Calculated properties

When the reaction Si-N + H2 → Si-H + H-N of one molecule with one Si-N bond in amorphous hydrogenated silicon carbonitride (a-SiCN:H) containing 39 at.% hydrogen (Si36N22C28H54 model) (at one 1.77 Å bond picked as typical, with the attacked Si bonded to 1 N and 3 C, and the leaving N to 3 Si at angles of 113° and 119° to the bond, with the molecule beside it, before it reacts) is calculated with r2SCAN+rVV10 (remark: the glass is a bond-switching model), the Bader atomic charge Q of the attacked silicon centre is 2.87 e, the q_Bader(leaving N) is -2.33 e, the Bader charge of the molecule's attacking hydrogen is -0.01 e and the net Bader charge on the transferring H is 0.00 e.
When the reaction Si-O + H2 → Si-H + H-O of one molecule with one Si-O bond in porous methylated silica glass (SiCOH) containing two CH3 groups per three Si (modeled by Si27C18O45H54) (at one 1.63 Å bond picked as typical, with the attacked Si bonded to 3 O and 1 C, and the leaving O to 2 Si at an angle of 133° to the bond, before the molecule comes) is calculated with r2SCAN+rVV10 (remark: the glass is a bond-switching model), the Bader atomic charge Q of the attacked silicon centre is 3.15 e and the q_Bader(leaving O) is -1.64 e.
When the reaction Si-Si + HF → Si-F + H-Si of one molecule with one Si-Si bond in amorphous Si40C44H60 (SiC:H, [H] = 42 at.%) (at one 2.49 Å bond picked for a low product, with the attacked Si bonded to 1 H, 2 C and 1 Si, and the leaving Si to 3 C and 1 Si at angles of 98°, 107° and 135° to the bond, at the transition state) is calculated with r2SCAN+rVV10 (remark: the glass is a bond-switching model), the Bader atomic charge Q of the attacked silicon centre is 2.40 e, the q_Bader(leaving Si) is 1.79 e, the partial charge (Bader) on the molecule's F is -0.76 e and the net Bader charge on the transferring H is 0.41 e.